Computed values

Calculations on diffusion of the Si vacancy along the coincidence interface of Si-terminated CoSi2(111) with Ti(0001) (7:12 surface unit cells, twist angle 10.9°, in-plane strain in Ti of -2.2% and -2.2%) with DFT-PBEsol (remark: the same calculation in r2SCAN missed its lab check; an idealized interface; metastable, as the host can rebuild around the defect; not relaxed in its magnetic state; the interface was relaxed in a higher electronic state) yield a segregation energy referenced to the identical defect in bulk CoSi₂ (negative values favor segregation) of -0.66 eV.